Calculated properties

hydroxylated m-HfO₂(001) [7.6 bridging OH nm⁻², 3.8 OH nm⁻² → F], reaction OH(surface) + 1/2 F2(g) → F(surface) + 1/2 O2(g) + 1/2 H2(g), lateral cell area of 1.05 nm² / HSE06//r2SCAN+rVV10 (remark: not checked against measurements) / ΔEr averaged over coverage from 0 to this value: -0.76 eV
BN (#216), C substituting for B at the (111) coherent twin boundary, rotational twin, charge state +1 / r²SCAN (remark: not checked against measurements) / dopant segregation energy at the site closest to the fault plane, taken from the side of the polar fault with the lower dopant energy, negative values meaning segregation is favored: 0.075 eV / minimum segregation energy over sites near the planar fault, for the side of the polar fault on which the defect has the lower energy, negative if bound to the fault: -0.021 eV
wurtzite AlN, Sn substitutional on Al, charge -1, atom: Al with 5 N at 1.95 to 2.04 Å, 4.7 Å from the defect / PBEsol ΔSCF on r2SCAN geometries (remark: such values missed their lab check, which had only other elements) / Al 2p core-level binding energy shift from the defect-free crystal: -0.70 eV
(La + Mo)-doped rutile TiO₂ (8-f.u. cell, Ti sites substituted with 2 La and 1 Mo), energetically most favorable arrangement found, stress-free (P1), referred to the ideal rutile cell with a ≤ b / DFT-LDA (remark: not checked against measurements; the rutile cell is partly reconstructed; the cell is polar, so this may be a frozen ferroelectric's response; undoped rutile TiO2 comes out much too soft; includes local shifts around the defects) / ionic polarisation using formal charges: 31.3 μC/cm²
Al(C₂H₅)F₂ adsorbed on Al-terminated γ-TiAl(110) / rev-vdW-DF2 (remark: this method missed its lab check on binding energies) / Gibbs free energy change on adsorption (harmonic) at 200 °C and 10 Pa: -0.59 eV / Gibbs free energy change on adsorption (harmonic) at 300 °C and 10 Pa: -0.31 eV / Gibbs free energy change on adsorption (harmonic) at 400 °C and 10 Pa: -0.04 eV
the aqueous cleavage of the Si-O bond of Si(OH)2F-OSiH3 (a cluster model of SiO2) by OH⁻, 3 further explicit waters, etchant at 1 mol/L, associative path / PBE0-D3(BJ)/SMD//B3LYP-D4 (remark: this method missed its lab check; the change with temperature is unreliable) / log10 of the per-bond transition state theory rate in s⁻¹ at 80 °C in 1 M etchant: 4.0
gaseous CHFBr, name: bromofluoromethyl radical / ωB97X-D3(BJ) / harm. freq. (mode 1/6, ascending): 343 1/cm / harm. freq. (mode 2/6, ascending): 659 1/cm / harm. freq. (mode 3/6, ascending): 774 1/cm / harm. freq. (mode 4/6, ascending): 1197 1/cm / harm. freq. (mode 5/6, ascending): 1299 1/cm / harm. freq. (mode 6/6, ascending): 3199 1/cm
amorphous SiO2 with 4.1 OH per nm², GaCl3 adsorbed, 1.45 nm² cell, gas at 10 Pa / transition-state theory on rev-vdW-DF2//r2SCAN+rVV10 (remark: not checked against measurements; one patch of a glass that a learned potential made; the slab has a lower form) / common logarithm of the fraction of sites occupied by the intact molecule at equilibrium at 250 °C, disregarding reactions: -2.6
amorphous InGaZnO₄ cooled from the melt at 3 K/ps, In atom (neighbours O at 2.13, 2.16, 2.18, 2.18 and 2.22 Å; nearest metal Ga at 3.10 Å; 2.36 Å from the defect) at an O vacancy (charge +1; the missing O was bonded to 3 In; nearest metals In at 1.8 Å, In at 2.3 Å, In at 2.4 Å, Ga at 2.9 Å and Ga at 3.5 Å) / r²SCAN (remark: a learned potential made the glass; it may ionize in a larger cell; this form is never the stable one in HSE06) / s-orbital spin population in the atom's PAW sphere: 0.008 electrons / on-site p spin magnetisation within the PAW radius: 0.004 electrons / l = 2 spin population in the atom's PAW augmentation sphere: 0.002 electrons
amorphous InGaZnO_x (In/Ga/Zn molar ratio 1/4/1), O atom (bonded to 3 Ga; 2.95 Å from the defect) at an O vacancy holding one H (charge -1; as H on metal; the missing O was bonded to 3 Ga; nearest metals Ga at 1.8 Å, Ga at 2.0 Å, Ga at 2.3 Å, In at 2.8 Å and Ga at 2.9 Å) / HSE06 on r2SCAN geometries (remark: such values missed their lab check; a learned potential made the glass; metals trap two of the electrons, and in HSE06 such forms are almost never as stable as charge +1; includes a lasting rearrangement of the glass) / ¹⁷O C_Q: 5.87 MHz
Ge (#227), tensile loading in the [221] direction, uniaxial stress state / r²SCAN / lateral strain ε_lat parallel to [1-10] at 15% axial extension: -0.3 % / lateral strain ε_lat parallel to [1-10] at 17.5% axial extension: -0.3 % / lateral strain ε_lat parallel to [1-10] at 20% axial extension: -0.2 % / lateral strain ε_lat parallel to [1-10] at 22.5% axial extension: -0.2 % / lateral strain ε_lat parallel to [1-10] at 25% axial extension: -0.1 % / lateral strain ε_lat parallel to [1-10] at 27.5% axial extension: 0.0 %
gas-phase reaction Al(CH3CH(CH3)O)(CH3)2 + Si(OH)2(OSiH3)2 → Al(OSi(OH)(OSiH3)2)(CH3)2 + CH3CH(CH3)OH, second reactant: a molecular model of a geminal silanol; surface modeled: silica / ωB97X-D3(BJ) (remark: the pair has a much lower bound form, so the molecule may stay on the site instead; the new group bends back onto the metal, which a surface may not allow) / change in entropy from reactants to products at 298 K and 1 bar: -40.9 J/(mol K) / zero-point energy correction to the reaction enthalpy: 4.7 kJ mol⁻¹
elementary step CH₃OH* → CH₂OH* + H* on Mo(110) precovered with 2.3 cyclopentadienyl groups per nm², simulation cell of 1.75 nm² in the surface plane / harmonic transition-state theory on RPBE//rev-vdW-DF2 (remark: any barrier to entering the layer is left out) / log10 of the reactive sticking probability at 300 °C, assuming no blocking by the layer: -12.5
gaseous As(NMe2), name: (dimethylamido)arsenic / ωB97M-V without VV10//ωB97X-D3(BJ) (remark: not checked against measurements; a ground state's spin is unsure) / orientationally averaged static electronic polarizability: 10.6 Å^3
Mg substituting for Cu at the (211) twin boundary in θ-CuAl₂, lowest-energy site, one solute atom per 0.74 nm² / r²SCAN (remark: a lower, rearranged form isn't counted) / closest Mg-Cu separation at the solute atom: 2.42 angstrom / closest Mg-Al separation at the solute atom: 2.71 angstrom / net atomic charge of the Mg solute (Bader): 1.55 e / Voronoi volume of the Mg solute: 14.2 Å^3
gaseous Si(CF3)Cl2⁻, singlet, anion of: dichloro(trifluoromethyl)silicon / ωB97X-D3(BJ) / distance between Si and C: 1.999 angstrom / silicon–chlorine distance (centre to ligand): 2.176 angstrom / angle C-Si-Cl: 94 deg / θ(Cl–Si–Cl): 99 deg
reaction NiCp2* → Ni(cyclo[CCHCHCHCH])(Cp)* + H* on Ni-terminated δ-Ni2Si(100) (axes b < a < c) / rev-vdW-DF2 / breaking C-H bond distance at the TS: 1.98 angstrom / ν‡ (magnitude of the imaginary frequency, fixed slab): 459 1/cm / net charge on the adsorbate at the saddle point (Bader partitioning): -0.20 e / ZPE correction to Ea,fwd: -0.14 eV
amorphous In-Ga-Zn oxide (In:Ga:Zn = 3:2:1), Zn atom (bonded to 4 O at 1.87 to 2.27 Å), defect-free, quenched sample 2 / r2SCAN with semicore states (remark: such values missed their lab check; a learned potential made the glass; the sign means little, as η is near 1) / ⁶⁷Zn NMR quadrupolar coupling parameter C_Q: -36.1 MHz
Y–Nb pair (neutral atoms, isolated), for the lowest-energy unrestricted determinant found / scalar-relativistic r2SCAN / expectation value of the total spin-squared operator S² at r = 0.8 Å: 0.00 / expectation value of the total spin-squared operator S² at r = 0.9 Å: 0.00 / expectation value of the total spin-squared operator S² at r = 1 Å: 2.01 / expectation value of the total spin-squared operator S² at r = 1.1 Å: 2.01 / expectation value of the total spin-squared operator S² at r = 1.2 Å: 2.00 / expectation value of the total spin-squared operator S² at r = 1.3 Å: 1.01
the gas-phase protolysis RuCp2 + HCl → RuCpCl + CpH / ωB97X-D3(BJ) / change in entropy from reactants to products at 298 K and 1 bar: 86.1 J/(mol K) / zero-point energy correction to the reaction enthalpy: 5.4 kJ mol⁻¹
SiH₂I₂ on clean Si(100)-p(2×2) with buckled dimers, coverage 0.85 per nm², reacted: split into SiH2I (on Si) and I (on Si), 1 I-Si bond opened / r2SCAN+rVV10 (remark: this method missed its lab check; other products may be lower) / ΔE_ads, reactive, from the gas phase (exothermic < 0): -3.01 eV
scission of PtF₅* into PtF₄* and F* on the (011) face of PtSi terminated by Si (axes b < a < c) / harmonic transition-state theory on RPBE//rev-vdW-DF2 (remark: the path may rise further; only an estimate, as no saddle converged; further bonds break past the saddle) / log10 k_fwd (s⁻¹) at 200 °C: 12.2 / log10 k_fwd (s⁻¹) at 300 °C: 12.3 / log10 k_fwd (s⁻¹) at 400 °C: 12.3 / log10 of the reverse rate constant in s⁻¹ at 300 °C, per site at unit coverages: -13.7
fluorinated wurtzite ZnO(10-10), with 11.9 F per nm², surface O atom (bonded to 3 Zn; 1.8 Å below the surface's top heavy atom; one of 4 alike) / r2SCAN on r2SCAN+rVV10 geometries (remark: the surface is metastable, as it has a lower form) / Bader charge on O in the ground state: -1.22 e / Q_Bader of O (final state, incl. core-hole charge): -0.75 e
amorphous Ga-Zn oxide (Ga:Zn = 1:2), O atom (bonded to 4 Zn; 3.29 Å from the defect) at an O vacancy holding one H (charge +1; as H on metal; the missing O was bonded to 4 Zn; nearest metals Zn at 1.8 Å, Zn at 2.0 Å, Zn at 2.5 Å, Zn at 3.0 Å and Ga at 3.0 Å) / r²SCAN (remark: not checked against measurements; a learned potential made the glass; without the cell's charged background, about 0.2 eV higher per unit of positive charge; with the core hole its sign may differ) / O 1s binding energy shift without final-state effects, relative to the O average in the defect-free film: 0.14 eV / initial-state O 1s core-level binding energy shift relative to the same atom in the defect-free structure: 0.02 eV
gaseous As(OEt)2, name: diethoxoarsenic / binary-encounter-Bethe (BEB) theory on Hartree-Fock orbitals with an ωB97M-V threshold (remark: not checked against measurements) / total electron impact ionisation cross-section at 8 eV: 0.0564 Å² / total electron impact ionisation cross-section at 10 eV: 0.359 Å² / total electron impact ionisation cross-section at 12 eV: 0.681 Å² / total electron impact ionisation cross-section at 15 eV: 1.88 Å² / total electron impact ionisation cross-section at 20 eV: 5.25 Å² / total electron impact ionisation cross-section at 30 eV: 10.7 Å²
pristine Cu₂O(111), ordered monolayer of the thiol C4H10S (R-SH → RS* + H*, R = butyl, H* on a surface anion), 4.84 molecules per square nanometre, with 3 in the computational cell / BEEF-vdW on rev-vdW-DF2 geometries (remark: not checked against measurements; a non-stoichiometric surface may be more stable; the molecules pull a cation off the surface, and may etch it) / reaction energy per molecule relative to the uncoated surface and gas-phase molecules (negative = favorable): -1.66 eV
EtI adsorbed on Ru(0001), with a full layer of H in fcc hollows, coverage 0.99 per nm², intact / rev-vdW-DF2 (remark: not checked against measurements) / adsorption energy, negative when adsorption is favourable: -0.40 eV
gaseous Zr(vinyl)Cl3⁻, doublet, anion of: trichloro(vinyl)zirconium / ωB97X-D3(BJ) / least positive Hirshfeld spin population of any chlorine atom: 0.03 / maximum Hirshfeld atomic spin population for Cl: 0.04
ferroelectric LiTaO3 (R3c), Ga on Ta's site / r2SCAN with HSE06 band edges (remark: a further charge may be stable) / lowest thermodynamically stable charge state: -2 e
hafnium substituting for aluminum at the 180-degree domain wall on (21-30) in wurtzite AlN, IDB* kinked at intervals of 2½ cells, wall step carried by those kinks, +4% equibiaxial strain normal to P, charge +1, areal defect density on the wall of 1 per 83 Å² / PBEsol on r2SCAN+rVV10 geometries (remark: not checked against measurements; uncorrected for its images' field, which can attract the wall) / Eb (wall step through the defect, easier direction): 0.379 eV / domain-wall step barrier through the defect, harder direction: 0.383 eV / overall migration barrier of the domain wall past the defect in the easier direction: 0.721 eV / overall energy barrier for the domain wall to pass the defect, harder direction: 0.734 eV
non-polar orthorhombic (Pbcn) HfO2 with Lu on 3.12% of the cation sites and Ta on 3.12% of the cation sites, stress-free, one quasi-random Hf30LuTaO64 cell / r2SCAN+rVV10 / effective number of nearest neighbors of O: 2.9 / mean bond distance of O to its bonded neighbours: 2.079 angstrom
interstitial H in amorphous In-Ga oxide (In:Ga = 1:2) / HSE (remark: a learned potential made the glass; not checked against measurements; leaves out levels buried in the valence band; some of its traps are shallow in r2SCAN, and may ionise in a larger cell) / standard deviation over sites of the filled Kohn-Sham defect level (charge -1, as a hydroxyl beside two trapped electrons): 0.40 eV